DFT results

Experimentally, AlN (hexagonal, P63mc) has a formation enthalpy of -318.6 kJ/mol. We ran HSE06 on AlN (F-43m) and found that its formation energy is -1.49 eV/atom.
When tetragonal CsTa₂₅Te₆Se₄ (P4) is calculated with r2SCAN+rVV10, the formation energy is -0.32 eV/atom.
When tetragonal MoSe₄ (P4/mcc) is calculated with r2SCAN+rVV10 (remark: the magnetic order is undecided), the largest atomic moment is 0.45 μB, the magnetisation is 0.00 T, the size of the spin polarisation at Fermi level is 0.00 % and the lead of parallel spins over the best other order is -6 meV per magnetic atom.
When Ag substituting for Zn (Ag_{Zn}) in tetragonal Zn₂SnS₄ (I4̄) is calculated with the study of a defect (r2SCAN, against HSE06's band edges, with one trapped carrier's self-interaction removed), the defect's formation energy in mid-gap, under the growth that favours it is 0.43 eV.
We ran HSE06 on rhombohedral Sr₇Sn(BO₃)₆ (R3̄) and found that its calculated band gap is 5.67 eV.
We ran r2SCAN on monoclinic Cs₂KB₆O₁₀Br (Cm) and found that its bulk modulus is 68 GPa.
We ran HSE06 on orthorhombic Cd₂Zn₄(NH₂)₃F₉ (Cmc2₁) and found that its calculated band gap is 4.23 eV.
When orthorhombic PtAgAu₄ (Cmcm) is calculated with r2SCAN+rVV10, the volume is 17.0 Å³/atom.
When a (011̄1) slab of trigonal Au₄In₃Sb₃ (P3m1) is calculated with r2SCAN, the surface energy is 0.55 J/m2.
When RbBa2Ca2H9 (R-3m) is calculated with r2SCAN+rVV10, the magnetic moment is 0.00 μB/atom.
When orthorhombic MnTi₇O₁₆ (Pmm2) is calculated with r2SCAN, the shear modulus is 65 GPa and the Young's modulus is 176 GPa.
When orthorhombic Ca₃Cd₂Ga₉ (Immm) is calculated with r2SCAN, the calculated band gap is 0.00 eV.